compound & space group & case & method & remark & result \\
\hline
Cu3Pd(P2O7)2 & P1 & - & r²SCAN+rVV10 & - & computed band gap 0.80 eV \\
TiTaCr & Imma & - & DFT (r2SCAN) & - & formation energy 0.18 eV/atom \\
BiSiTe3 & R-3 & - & r²SCAN+rVV10 & - & net magnetic moment 0.00 μB/atom \\
AgZrNSe & Pmn21 & - & DFT (r2SCAN) & - & shear modulus 41 GPa; Young's modulus 108 GPa \\
Ce2CoSe4 & P21 & - & DFT (r2SCAN) & not an altermagnet & spin polarisation of a current along its best direction 0.00 %; largest altermagnetic splitting 0.00 eV; mean altermagnetic splitting 0.000 eV \\
SrCaMnGeO6 & Pc & (210) facet & DFT (r2SCAN) & - & surface energy 1.16 J/m2 \\
Rb2K2ZrPo4 & Pbcn & - & DFT (r2SCAN) & - & volume 47.5 Å³/atom \\
Hf3MoN6 & P21/m & - & DFT (r2SCAN) & - & net magnetic moment 0.00 μB/atom \\